First-principles data

[rev-vdW-DF2] the reaction CoH(PF3)4* → Co(PF3)4* + H* on Co/Si-terminated CoSi(100) precovered with 12.8 Si per nm², 1.56 nm² cell (remark: this method missed its lab check on clean surfaces' barriers; no saddle was found on the path; the clean surface's cell may differ in width; the clean surface's value is doubtful): energy of the proposed path's top less that on the clean surface, both relative to the gas = 0.17 eV
[r2SCAN+rVV10//rev-vdW-DF2] reaction IrCl(CO)3* → IrCl(CO)2* + CO* on Si-terminated IrSi(011) (axes b < a < c) precovered with 7.6 I per nm², 1.57 nm² surface supercell (remark: the same calculation in rev-vdW-DF2 missed its lab check on clean surfaces' barriers; no saddle was found on the path; it binds differently on the clean surface): energy of the proposed path's top less that on the clean surface, both relative to the gas = 3.48 eV
[rev-vdW-DF2] reaction Ir(C2H4)2(acac)* → Ir(C2H4)2* + acac* on Ir(211) precovered with 4.4 Al per nm², 1.82 nm² cell, acac: acetylacetonate (remark: this method missed its lab check on clean surfaces' barriers; the barrier may be far too high, as the path may not begin at the reactant's lowest pose; no saddle was found on the path; the clean surface's value is doubtful): energy of the proposed path's top less that on the clean surface, both relative to the gas = 0.07 eV